First-principles data

With r2SCAN+rVV10, we obtain for Bi4Te5S (space group Cm) a ρ of 7.44 g cm⁻³, an energy above the lowest-energy combination of other phases of 28 meV atom⁻¹ and a cohesive energy of 2.85 eV/atom.
With r²SCAN, we obtain for the Pa-Co compound PaCo (space group Cmcm) a ρ of 13.16 g cm⁻³, an energy above the lowest-energy combination of other phases of -9 meV atom⁻¹, a cohesive energy of 5.75 eV/atom and a total density of states (TDOS) at E_F of 1.07 per eV per atom.
Calculations on Be2GeN4Si (space group Pc) with r²SCAN yield a ρ of 4.13 g cm⁻³, an energy above the lowest-energy combination of other phases of 3 meV atom⁻¹ and a cohesive energy of 5.47 eV/atom.
Calculations on Si9C9F (space group P-3m1) with r2SCAN+rVV10 yield a ρ of 3.17 g cm⁻³, an energy above the lowest-energy combination of other phases of 33 meV atom⁻¹ and a cohesive energy of 6.47 eV/atom.
Calculations on Bi6N8O32RhTh (space group Cm) with r2SCAN+rVV10 yield a ρ of 6.00 g cm⁻³, an energy above the lowest-energy combination of other phases of 103 meV atom⁻¹ and a cohesive energy of 4.14 eV/atom.
With r2SCAN+U+rVV10, we obtain for CuGeO3 (copper germanate) (space group C2/m) a ρ of 4.97 g cm⁻³ and an energy above the lowest-energy combination of other phases of 63 meV atom⁻¹. Measurements on CuGeO3 (Pmma) find a density of 5.11 g/cm³.
Calculations on Cs10SeSi4Te2 (space group Cm) with r2SCAN+rVV10 yield a ρ of 3.89 g cm⁻³ and a cohesive energy of 2.77 eV/atom.
Calculations on yttrium zirconium carbide (Y6Zr21C26) (space group Fm-3m) with GGA-PBEsol yield a ρ of 6.41 g cm⁻³, an energy above the lowest-energy combination of other phases of 60 meV atom⁻¹ and a total density of states (TDOS) at E_F of 0.24 per eV per atom.
With rev-vdW-DF2, we obtain for TeS2 (space group P-3m1) a ρ of 4.36 g cm⁻³.
With r²SCAN, we obtain for WPtAg (space group P4/nmm) a ρ of 16.83 g cm⁻³, an energy above the lowest-energy combination of other phases of 54 meV atom⁻¹, a cohesive energy of 5.63 eV/atom and a total density of states (TDOS) at E_F of 0.40 per eV per atom.
Calculations on In2S12Sc4SnZn (space group P2_1) with r²SCAN yield a ρ of 3.25 g cm⁻³, an energy above the lowest-energy combination of other phases of 59 meV atom⁻¹ and a cohesive energy of 4.46 eV/atom.
Calculations on titanium niobium nitride (Ti2Nb2N3) (space group Pmma) with r²SCAN yield a ρ of 6.83 g cm⁻³, a cohesive energy of 6.72 eV/atom and a total density of states (TDOS) at E_F of 0.424 per eV per atom.
With r2SCAN+rVV10, we obtain for LiCaSb (space group Pnma) a ρ of 3.85 g cm⁻³, an energy above the lowest-energy combination of other phases of -90 meV atom⁻¹ and a cohesive energy of 3.32 eV/atom.
With r²SCAN, we obtain for titanium tantalum niobium nitride (Ti26Ta3Nb3N32) (space group R3m) a ρ of 6.70 g cm⁻³, an energy above the lowest-energy combination of other phases of 50 meV atom⁻¹, a cohesive energy of 6.75 eV/atom and a total density of states (TDOS) at E_F of 0.41 per eV per atom.
With r2SCAN+rVV10, we obtain for magnesium cadmium oxide (MgCd4O5) (space group R-3m) a ρ of 7.56 g cm⁻³, an energy above the lowest-energy combination of other phases of 39 meV atom⁻¹ and a cohesive energy of 3.75 eV/atom.
With r2SCAN+rVV10, we obtain for SnSe2 (tin diselenide) (space group Fdd2) a ρ of 4.49 g cm⁻³, an energy above the lowest-energy combination of other phases of 84 meV atom⁻¹ and a cohesive energy of 3.32 eV/atom. Experiment gives SnSe2 (P-3m1) a cohesive energy of 3.03 eV per atom (heats of formation). Experiment gives SnSe2 (trigonal, P-3m1) a density of 6.01 g/cm³.
With r2SCAN+rVV10, we obtain for cesium nickel germanide (Cs2Ni33Ge15) (space group P4/mmm) a ρ of 8.35 g cm⁻³, an energy above the lowest-energy combination of other phases of 66 meV atom⁻¹, a cohesive energy of 4.70 eV/atom and a total density of states (TDOS) at E_F of 0.36 per eV per atom.
Calculations on Mo6NiZn3N2 (space group P1) with r²SCAN yield a ρ of 9.27 g cm⁻³, a cohesive energy of 4.54 eV/atom and a total density of states (TDOS) at E_F of 0.514 per eV per atom.
With r²SCAN, we obtain for antifluorite Rb2O (space group Fm-3m) a ρ of 4.04 g cm⁻³, an energy above the lowest-energy combination of other phases of -129 meV atom⁻¹ and a cohesive energy of 2.50 eV/atom. Measurements on it find a density of 4 g/cm³ and a cohesive energy of 177.8 kcal/mol, or 2.57 eV per atom (atomization energy per formula unit).
With r²SCAN, we obtain for radium palladium silicide (RaPdSi) (space group P2_13) a ρ of 7.59 g cm⁻³, an energy above the lowest-energy combination of other phases of -90 meV atom⁻¹, a cohesive energy of 4.10 eV/atom and a total density of states (TDOS) at E_F of 0.22 per eV per atom.
Calculations on tungsten molybdenum selenide (WMoSe4) (space group Ama2) with r2SCAN+rVV10 yield a ρ of 7.65 g cm⁻³, an energy above the lowest-energy combination of other phases of 29 meV atom⁻¹ and a cohesive energy of 4.86 eV/atom.
With r2SCAN+D4, we obtain for FrN4PRaSi (space group Cmc2_1) a ρ of 6.83 g cm⁻³ and an energy above the lowest-energy combination of other phases of 23 meV atom⁻¹.
Calculations on S8SiTa4 (space group P6_3/mmc) with r²SCAN yield a ρ of 7.11 g cm⁻³, an energy above the lowest-energy combination of other phases of 64 meV atom⁻¹, a cohesive energy of 5.70 eV/atom and a total density of states (TDOS) at E_F of 0.32 per eV per atom.
With r²SCAN, we obtain for O6SbSnTl (space group P312) a ρ of 7.77 g cm⁻³ and a cohesive energy of 4.19 eV/atom.
Calculations on Ac2Ni2Ga (space group Immm) with r²SCAN yield a ρ of 9.33 g cm⁻³, an energy above the lowest-energy combination of other phases of 87 meV atom⁻¹, a cohesive energy of 4.18 eV/atom and a total density of states (TDOS) at E_F of 0.77 per eV per atom.
With r2SCAN+rVV10, we obtain for Cs2In2Sb2As (space group P21/c) a ρ of 5.27 g cm⁻³, an energy above the lowest-energy combination of other phases of -21 meV atom⁻¹ and a cohesive energy of 2.77 eV/atom.
Calculations on Ag2F2SSeSr2 (space group R3m) with r2SCAN+rVV10 yield a ρ of 5.47 g cm⁻³, an energy above the lowest-energy combination of other phases of 72 meV atom⁻¹ and a cohesive energy of 4.44 eV/atom.
With r²SCAN, we obtain for TiTaMo2 (space group Fm-3m) a ρ of 10.79 g cm⁻³, an energy above the lowest-energy combination of other phases of 56 meV atom⁻¹, a cohesive energy of 6.08 eV/atom and a total density of states (TDOS) at E_F of 1.19 per eV per atom.
With r2SCAN+rVV10, we obtain for BaBi2O6 (space group P-31m) a ρ of 6.96 g cm⁻³, an energy above the lowest-energy combination of other phases of 8 meV atom⁻¹ and a cohesive energy of 4.23 eV/atom.
Calculations on rubidium aluminum titanium oxide (RbAlTiO4) (space group Pna2_1) with r2SCAN+rVV10 yield a ρ of 3.21 g cm⁻³, an energy above the lowest-energy combination of other phases of 26 meV atom⁻¹ and a cohesive energy of 6.06 eV/atom.
With r²SCAN, we obtain for the Sc-Pt-Bi compound ScPt5Bi2 (space group I4/mmm) a ρ of 14.05 g cm⁻³, an energy above the lowest-energy combination of other phases of -5 meV atom⁻¹, a cohesive energy of 5.33 eV/atom and a total density of states (TDOS) at E_F of 0.39 per eV per atom.
With r²SCAN, we obtain for GeO6Pb2Ti (space group Fm-3m) a ρ of 8.93 g cm⁻³, an energy above the lowest-energy combination of other phases of 71 meV atom⁻¹ and a cohesive energy of 5.15 eV/atom.